Simulation summary

Calculations on Ba2BiNbO6 [R-3] with r²SCAN yield a lattice constant a of 6.095 Å, a lattice constant c of 14.71 Å, a density of 7.079 g/cm³ and a mean distance to the nearest neighbour of 2.178 Å.